## shandite (Ni₃Pb₂S₂)
DFT (r2SCAN) results
lowest plasmon: 15.46 eV
width of hyperbolic range: 0.00 eV

## CaYPdAu (space group Amm2)
DFT (r2SCAN) results
field gradient Vzz (Au): 12.6 ×10²¹ V/m²
field gradient's asymmetry (Au): 0.22

## Ca₂AgAu (space group Pmc2₁, orthorhombic), 197Au nuclear gamma resonance (NGR) spectrum
DFT (r2SCAN) results
quadrupole splitting (Au): 1.47 mm/s
field gradient Vzz (Au): 13.1 ×10²¹ V/m²
field gradient's asymmetry (Au): 0.57

## Na₂Sc₂UTe₆ (space group C2/m, monoclinic)
r2SCAN+rVV10 results
mean Bader basin volume (Na): 10.0 Å³
mean Bader basin volume (Sc): 11.9 Å³
mean Bader basin volume (U): 22.4 Å³
mean Bader basin volume (Te): 46.8 Å³

## ZrTiNb (space group I212121)
DFT (r2SCAN) results
volume: 20 Å³/atom

## Na₂ZnSi₂O₆ (space group Fdd2, orthorhombic)
DFT (r2SCAN) results
rms displacement at 298 K (Si, a): 0.072 Å
rms displacement at 298 K (Si, b): 0.078 Å
rms displacement at 298 K (Si, c): 0.078 Å
rms displacement at 298 K (O, a): 0.096 Å
rms displacement at 298 K (O, b): 0.099 Å
rms displacement at 298 K (O, c): 0.109 Å

## SrSn₃S₄ (space group Pm, monoclinic), F dopant on a S site (FS), 1a position with (x, y, z) = (0.92, 0, 0.74)
hybrid DFT (HSE06) results
transition level above valence band (+1/-1): 0.85 eV
transition level below conduction band (+1/-1): 0.23 eV

## Nb₂Co₃B₂ (space group C2/m, monoclinic)
r2SCAN + SOC results
magnetic anisotropy constant: 0.55 MJ/m³
magnetic anisotropy energy: 0.13 meV per magnetic atom

## Hf in place of Ni at the interface of NiSi(101) on Si(111), 0.97×10¹⁴ per cm²
DFT (r2SCAN) results
remark: another sort of site lies lower; an idealized interface; this method failed its lab check
segregation energy (from the interior of NiSi): -2.34 eV
shift of the electron barrier (doped less clean): 0.08 eV

## YCuS₂ (space group Pnma, orthorhombic)
GW (G₀W₀@r2SCAN) results
theoretical band gap: 2.9 eV

## Ba₃CaTi₂O₈ (space group P3̄m1, trigonal), conduction-band electrons
HSE06 + SOC results
Seebeck coefficient at 600 K (doping 1e+18 per cm³): -498 μV/K
Seebeck coefficient at 600 K (doping 1e+19 per cm³): -303 μV/K
Seebeck coefficient at 600 K (doping 1e+20 per cm³): -132 μV/K
Seebeck coefficient at 600 K (doping 1e+21 per cm³): -95 μV/K

## melt-quenched amorphous SiN₁.₃₃₃, C interstitial (Cᵢ), average over sites
hybrid DFT (HSE06) results
remark: this method failed its lab check in oxides; a learned potential made the glass
transition level above valence band (+1/-2): 2.16 eV
transition level below conduction band (+1/-2): 2.05 eV

## TiFeNi₁₄ (space group P4/mmm, tetragonal)
r2SCAN + SOC results
magnetic anisotropy constant: 0.19 MJ/m³
magnetic anisotropy energy: 0.014 meV per magnetic atom
magnetic anisotropy field: 0.62 T
magnetic hardness parameter: 0.64
bound on the energy product: 115 kJ/m³

## rock-salt PbTe (space group Fm-3m), interstitial H
hybrid DFT (HSE06) results
transition level above valence band (+1/-1): 0.78 eV
transition level below conduction band (+1/-1): 0.36 eV

## NASICON-type BaZr₄(PO₄)₆, at a temperature of 300 K
DFT (r2SCAN) results
heat capacity weighted anharmonic linewidth percent of frequency: 3.2

## Ba3Al2P4 (space group Pnma)
HSE06 + SOC results
undoped Seebeck coefficient (900 K): -172 μV/K